1. Hf(NMe2)4 adsorbed on bare TiN(111), ending in Ti, intact molecule, surface coverage 0.68 nm^-2: r2SCAN+rVV10 (remark: the slab's magnetism is unchecked; the slab's magnetism is probably much exaggerated; at best metastable, as a reacted form is lower in r2SCAN+rVV10) shortest N-Ti bond length between adsorbate and surface 2.25 Å, largest adsorption-induced change in Hf-N bond length 0.159 Å, largest adsorption-induced change in C-N bond length 0.024 Å, largest adsorption-induced change in C-H bond length 0.017 Å
2. HNMe2 adsorbed on bare anatase TiO2(101), intact molecule, surface coverage 0.86 nm^-2: r2SCAN+rVV10 shortest N-Ti bond length between adsorbate and surface 2.29 Å, largest adsorption-induced change in C-N bond length 0.023 Å